Si₃H₈* + I* → SiH₃SiH₂SiH₂* + HI* on the Si-terminated TiSi(210) surface (b < c < a) by rev-vdW-DF2 (remark: this method missed its lab check; an adsorbate has partly split) → activation energy E_a (reference: reactants adsorbed separately) 1.20 eV
aminated m-HfO₂(001) (3.8 μ-NH₂ nm⁻², 3.8 μ-OH nm⁻²), surface Hf atom (bonded to 5 O and N, and to Br of the adsorbate; 1.2 Å below the adsorbate-free surface's top heavy atom) beside reacted HBr (split into Br (on Hf) and H (on O)), adsorbate coverage of 0.95 per nm² by r2SCAN+rVV10 (remark: the surface is metastable, as it has a lower form; other products may be lower) → shortest Hf–O bond 1.99 Å, length of the longest hafnium–oxygen bond 2.26 Å, d(Hf–N) 2.22 Å, Hf(surface)-Br(adsorbate) bond distance 2.94 Å
an isolated pair of neutral O and Ar atoms, lowest electronic state found, positive if the Ar end is positive by scalar-relativistic r2SCAN → dipole moment at R = 1.4 Å 2.60 D, dipole moment at R = 1.5 Å 2.84 D, dipole moment at R = 1.6 Å 2.94 D, dipole moment at R = 1.8 Å 2.87 D, dipole moment at R = 2 Å 1.06 D, dipole moment at R = 2.2 Å 0.76 D
Ti in fcc Cu at the Σ = 11 symmetric tilt boundary, GB plane (332), rotation axis [1-10], solute replacing Cu at 1.1 Å from the GB plane, coverage of 1 atom per 1.20 nm² by r²SCAN (remark: this method missed its lab check) → segregation energy ΔE_seg from a bulk Cu substitutional site (negative if bound) -0.19 eV